Computed values

crystal	space group	method	remark	result
InPd₂Mg₃	P4/mmm, #123	MACE-MPA-0 (machine-learned potential)	-	single-crystal elastic constant C44 35.27 GPa; polycrystalline Poisson's ratio ν (Hill average) 0.319; speed of sound (longitudinal, polycrystalline) 3.880 km/s; transverse wave speed cT in a polycrystalline solid 2.002 km/s; θD^el 252.9 K
Al₆VTa	P4/mmm, #123	PET-OMAD-S (machine-learned potential)	-	single-crystal elastic constant C44 93.86 GPa; polycrystalline Poisson's ratio ν (Hill average) 0.213
Zn3V2O8	R-3m	HSE06	-	single-crystal elastic constant C44 51.97 GPa; polycrystalline Poisson's ratio ν (Hill average) 0.327; speed of sound (longitudinal, polycrystalline) 6.379 km/s; transverse wave speed cT in a polycrystalline solid 3.235 km/s; θD^el 483.2 K
CaCsHCl₂	P4/mmm, #123	PET-MAD-S 1.6 (machine-learned potential)	-	single-crystal elastic constant C44 15.77 GPa; polycrystalline Poisson's ratio ν (Hill average) 0.252; speed of sound (longitudinal, polycrystalline) 4.020 km/s; transverse wave speed cT in a polycrystalline solid 2.316 km/s; θD^el 253.4 K
Al₅CoRh₄	P4/mmm, #123	SevenNet-0 (machine-learned potential)	-	single-crystal elastic constant C44 61.19 GPa; polycrystalline Poisson's ratio ν (Hill average) 0.384; speed of sound (longitudinal, polycrystalline) 5.734 km/s; transverse wave speed cT in a polycrystalline solid 2.485 km/s; θD^el 353.7 K
CuWTa₂	P4/mmm, #123	EAM (force field)	doubtful: it relaxed to a cell whose proportions differ from the given one's by over 8%	single-crystal elastic constant C44 96.94 GPa; polycrystalline Poisson's ratio ν (Hill average) 0.309; speed of sound (longitudinal, polycrystalline) 4.045 km/s; transverse wave speed cT in a polycrystalline solid 2.125 km/s; θD^el 281.5 K
AgPtZrMg	F4̄3m, #216	PBEsol	-	single-crystal elastic constant C44 53.01 GPa; polycrystalline Poisson's ratio ν (Hill average) 0.370; speed of sound (longitudinal, polycrystalline) 4.323 km/s; transverse wave speed cT in a polycrystalline solid 1.960 km/s; θD^el 252.9 K
Al₄Cu₃	R3̄m, #166	PET-OMat-S (machine-learned potential)	-	single-crystal elastic constant C44 46.02 GPa; polycrystalline Poisson's ratio ν (Hill average) 0.316
SnHgS2	R-3m	PBEsol	-	single-crystal elastic constant C44 5.48 GPa; polycrystalline Poisson's ratio ν (Hill average) 0.270
ZnCrZr₂	P4/mmm, #123	PET-OMat-S (machine-learned potential)	-	single-crystal elastic constant C44 19.04 GPa; polycrystalline Poisson's ratio ν (Hill average) 0.377; speed of sound (longitudinal, polycrystalline) 4.528 km/s; transverse wave speed cT in a polycrystalline solid 2.015 km/s; θD^el 258.2 K
NiRuLaAs₂	P4/nmm, #129	PET-OMat-S (machine-learned potential)	-	single-crystal elastic constant C44 70.17 GPa; polycrystalline Poisson's ratio ν (Hill average) 0.282; speed of sound (longitudinal, polycrystalline) 5.061 km/s; transverse wave speed cT in a polycrystalline solid 2.789 km/s; θD^el 354.3 K
Cs2GeBr5I	I4mm	r2SCAN	-	single-crystal elastic constant C44 8.35 GPa; polycrystalline Poisson's ratio ν (Hill average) 0.267; speed of sound (longitudinal, polycrystalline) 2.120 km/s; transverse wave speed cT in a polycrystalline solid 1.196 km/s; θD^el 118.9 K
Y6In3O2	I4/mmm	MACE-MPA-0 (machine-learned potential)	-	single-crystal elastic constant C44 23.02 GPa; polycrystalline Poisson's ratio ν (Hill average) 0.277; speed of sound (longitudinal, polycrystalline) 4.169 km/s; transverse wave speed cT in a polycrystalline solid 2.316 km/s; θD^el 263.4 K
TaTiWMo5	P42/mmc	MACE-MPA-0 (machine-learned potential)	-	single-crystal elastic constant C44 74.59 GPa; Γ-point frequency of the computational cell's topmost phonon branch 263.0 1/cm; excess enthalpy over a mechanical mixture of P42/mmc TaW₂Mo₅ and P42/mmc TaTi₂Mo₅ -33.77 meV per atom; polycrystalline Poisson's ratio ν (Hill average) 0.340; speed of sound (longitudinal, polycrystalline) 5.964 km/s; transverse wave speed cT in a polycrystalline solid 2.937 km/s
Pt₃RhLa₂Si₄	P4̄m2, #115	HSE06	-	single-crystal elastic constant C44 91.61 GPa; polycrystalline Poisson's ratio ν (Hill average) 0.296
Cu₄MgP₂	P4₂/mnm, #136	MACE-MPA-0 (machine-learned potential)	-	single-crystal elastic constant C44 35.14 GPa; polycrystalline Poisson's ratio ν (Hill average) 0.355; speed of sound (longitudinal, polycrystalline) 5.037 km/s; transverse wave speed cT in a polycrystalline solid 2.385 km/s; θD^el 332.9 K
β-NaS	P63/mmc	PBEsol	-	single-crystal elastic constant C44 13.72 GPa; polycrystalline Poisson's ratio ν (Hill average) 0.262; speed of sound (longitudinal, polycrystalline) 4.774 km/s; transverse wave speed cT in a polycrystalline solid 2.710 km/s; θD^el 322.3 K
AgZrHf	P4/nmm, #129	MACE-MPA-0 (machine-learned potential)	doubtful: it relaxed to a cell whose proportions differ from the given one's by over 8%	single-crystal elastic constant C44 65.95 GPa; polycrystalline Poisson's ratio ν (Hill average) 0.357; speed of sound (longitudinal, polycrystalline) 3.833 km/s; transverse wave speed cT in a polycrystalline solid 1.807 km/s; θD^el 219.4 K
Ga₅Hf₂	P4/mbm, #127	MACE-MPA-0 (machine-learned potential)	-	single-crystal elastic constant C44 58.66 GPa; polycrystalline Poisson's ratio ν (Hill average) 0.261; speed of sound (longitudinal, polycrystalline) 3.842 km/s; transverse wave speed cT in a polycrystalline solid 2.184 km/s; θD^el 271.8 K
IrMn₂N	P6̄m2, #187	MACE-MPA-0 (machine-learned potential)	-	single-crystal elastic constant C44 139.8 GPa; polycrystalline Poisson's ratio ν (Hill average) 0.256; speed of sound (longitudinal, polycrystalline) 6.238 km/s; transverse wave speed cT in a polycrystalline solid 3.574 km/s; θD^el 538.8 K
Fr2KI3	P-3m1	r2SCAN	-	single-crystal elastic constant C44 8.55 GPa; polycrystalline Poisson's ratio ν (Hill average) 0.303; speed of sound (longitudinal, polycrystalline) 1.949 km/s; transverse wave speed cT in a polycrystalline solid 1.035 km/s; θD^el 90.05 K
Ba₂TeH₂	I4/mmm, #139	PBEsol	-	single-crystal elastic constant C44 18.24 GPa; polycrystalline Poisson's ratio ν (Hill average) 0.272; speed of sound (longitudinal, polycrystalline) 3.342 km/s; transverse wave speed cT in a polycrystalline solid 1.871 km/s; θD^el 210.0 K
MgTa4Rh5	P4/mmm	SevenNet-l3i5 (machine-learned potential)	-	single-crystal elastic constant C44 41.33 GPa; polycrystalline Poisson's ratio ν (Hill average) 0.413; speed of sound (longitudinal, polycrystalline) 4.261 km/s; transverse wave speed cT in a polycrystalline solid 1.640 km/s; θD^el 218.8 K
PtCo₄Rh₂	R3m, #160	PET-OMat-S (machine-learned potential)	-	single-crystal elastic constant C44 82.93 GPa; polycrystalline Poisson's ratio ν (Hill average) 0.287; speed of sound (longitudinal, polycrystalline) 5.379 km/s; transverse wave speed cT in a polycrystalline solid 2.942 km/s; θD^el 417.9 K